[DFT (PBEsol)] hexagonal Ge3N4 in P63/m, β-Si3N4 structure, (0001)[-12-10] shear, other stress components relaxed: τ_true at shear strain γ = 1.4% = 0.93 GPa, τ_true at shear strain γ = 3.5% = 2.29 GPa, τ_true at shear strain γ = 7% = 4.51 GPa, τ_true at shear strain γ = 10.5% = 6.62 GPa, τ_true at shear strain γ = 14% = 8.62 GPa, τ_true at shear strain γ = 17.5% = 10.5 GPa
[r2SCAN meta-GGA] hexagonal WC in P-6m2, WC structure, sheared on (0001) along [1-100] with a constant superimposed hydrostatic tensile stress of 2 GPa, otherwise relaxed, stress and strain measured from the prestressed state: τ_true at shear strain γ = 15.5% = 35.7 GPa, τ_true at shear strain γ = 17.5% = 34.8 GPa, τ_true at shear strain γ = 21% = 31.3 GPa
[r2SCAN meta-GGA] cubic VN in Fm-3m, (111)[11-2] shear loading, all other σij = 0 (remark: in r2SCAN the structure is unstable, or nearly so, even before it's strained): τ_true at shear strain γ = 21% = 27.5 GPa, τ_true at shear strain γ = 24.5% = 32.5 GPa, τ_true at shear strain γ = 28% = 37.1 GPa, τ_true at shear strain γ = 31.5% = 40.7 GPa, τ_true at shear strain γ = 35% = 44.1 GPa, τ_true at shear strain γ = 38.5% = 46.7 GPa
[DFT (PBEsol)] Ge in Fd-3m, ordered alloy with Sn on 1 of 8 Ge sites, electrically neutral P-43m cell of Ge7Sn, shear loading along [11-2] on (111), fully relaxed apart from the imposed shear: τ_true at shear strain γ = 21% = 3.91 GPa, τ_true at shear strain γ = 24.5% = 3.91 GPa, τ_true at shear strain γ = 28% = 3.86 GPa, τ_true at shear strain γ = 31.5% = 3.62 GPa
[r2SCAN meta-GGA] hexagonal BeO in P63mc, B4 structure, fully relaxed (pure) shear in the (0001)[2-1-10] system: τ_true at shear strain γ = 1.4% = 2.05 GPa, τ_true at shear strain γ = 3.5% = 5.09 GPa, τ_true at shear strain γ = 7% = 9.98 GPa, τ_true at shear strain γ = 10.5% = 14.5 GPa, τ_true at shear strain γ = 14% = 18.4 GPa, τ_true at shear strain γ = 17.5% = 21.7 GPa
[r2SCAN meta-GGA] InP in F-43m, ordered alloy with Mg on 1 of 8 In sites, electrically neutral F-43m cell of In7MgP8, shear loading along [11-2] on (111), fully relaxed apart from the imposed shear: τ_true at shear strain γ = 21% = 3.06 GPa, τ_true at shear strain γ = 24.5% = 3.36 GPa, τ_true at shear strain γ = 28% = 3.61 GPa, τ_true at shear strain γ = 31.5% = 3.80 GPa, τ_true at shear strain γ = 35% = 3.94 GPa, τ_true at shear strain γ = 36.8% = 3.95 GPa
[RPBE] cubic GaSb in F-43m, relaxed (111)[11-2] shear, constant hydrostatic P = 8 GPa, stress and strain measured from the pressurized state: τ_true at shear strain γ = 1.4% = 0.35 GPa, τ_true at shear strain γ = 3.5% = 0.83 GPa, τ_true at shear strain γ = 7% = 1.54 GPa, τ_true at shear strain γ = 10.5% = 2.10 GPa, τ_true at shear strain γ = 14% = 2.47 GPa, τ_true at shear strain γ = 17.5% = 2.66 GPa
[r2SCAN meta-GGA] In2O3 in Ia-3, bixbyite-type structure, in shear on (011) along [100], other stresses relaxed: τ_true at shear strain γ = 21% = 12.2 GPa, τ_true at shear strain γ = 22.8% = 12.8 GPa, τ_true at shear strain γ = 24.5% = 13.1 GPa, τ_true at shear strain γ = 28% = 12.7 GPa
[DFT (PBEsol)] ZnO in P63mc, wurtzite structure, under a constant hydrostatic pressure of 8 GPa, in shear on (0001) along [1-100], other stresses relaxed, stress and strain counted from the hydrostatic state: τ_true at shear strain γ = 21% = 5.09 GPa, τ_true at shear strain γ = 24.5% = 5.51 GPa, τ_true at shear strain γ = 28% = 5.79 GPa, τ_true at shear strain γ = 31.5% = 5.91 GPa, τ_true at shear strain γ = 35% = 5.71 GPa
[DFT (PBEsol)] cubic SiC in F-43m, (110)[1-10] shear loading, all other σij = 0: τ_true at shear strain γ = 42% = 34.1 GPa, τ_true at shear strain γ = 45.5% = 35.3 GPa, τ_true at shear strain γ = 49% = 36.2 GPa, τ_true at shear strain γ = 52.5% = 35.3 GPa
[RPBE] hexagonal TaN in P-6m2, WC-type, (11-20)[0001] shear, other stress components relaxed: τ_true at shear strain γ = 1.4% = 3.12 GPa, τ_true at shear strain γ = 3.5% = 7.73 GPa, τ_true at shear strain γ = 7% = 15.0 GPa, τ_true at shear strain γ = 10.5% = 21.3 GPa, τ_true at shear strain γ = 14% = 26.4 GPa
[DFT (PBEsol)] tetragonal Sn in I41/amd, tI4 white-tin structure, shear on (010) along [100], others relaxed (remark: the structure may change to another form before the highest stress): τ_true at shear strain γ = 7.9% = 1.49 GPa, τ_true at shear strain γ = 8.3% = 1.55 GPa, τ_true at shear strain γ = 8.8% = 1.61 GPa, τ_true at shear strain γ = 10.5% = 1.81 GPa, τ_true at shear strain γ = 12.2% = 1.94 GPa, τ_true at shear strain γ = 14% = 2.00 GPa
[DFT (PBEsol)] cubic GaP in F-43m, (111)[1-10] shear loading, all other σij = 0: τ_true at shear strain γ = 1.4% = 0.61 GPa, τ_true at shear strain γ = 3.5% = 1.52 GPa, τ_true at shear strain γ = 7% = 2.98 GPa, τ_true at shear strain γ = 10.5% = 4.33 GPa, τ_true at shear strain γ = 14% = 5.53 GPa, τ_true at shear strain γ = 17.5% = 6.52 GPa
[RPBE] cubic AlSb in F-43m, (111)[-1-12] shear loading, all other σij = 0: τ_true at shear strain γ = 21% = 5.65 GPa, τ_true at shear strain γ = 24.5% = 6.24 GPa, τ_true at shear strain γ = 26.2% = 6.44 GPa, τ_true at shear strain γ = 28% = 6.47 GPa, τ_true at shear strain γ = 29.8% = 6.41 GPa, τ_true at shear strain γ = 31.5% = 6.06 GPa
[r2SCAN meta-GGA] AlN in P63mc, ordered alloy with Bi on 1 of 8 N sites, wurtzite, charge-neutral Al8N7Bi supercell, space group P3m1, (10-10)[-12-10] shear, other stress components relaxed: τ_true at shear strain γ = 15.5% = 8.86 GPa, τ_true at shear strain γ = 17.5% = 8.81 GPa
[RPBE] cubic ScAl3 in Pm-3m, L1₂ structure, superimposed hydrostatic pressure of 8 GPa, (111)[11-2] shear, other stresses relaxed, stress and strain relative to the pressurized cell: τ_true at shear strain γ = 19.6% = 7.80 GPa, τ_true at shear strain γ = 21% = 7.76 GPa, τ_true at shear strain γ = 21.9% = 7.63 GPa, τ_true at shear strain γ = 22.8% = 7.40 GPa, τ_true at shear strain γ = 24.5% = 6.66 GPa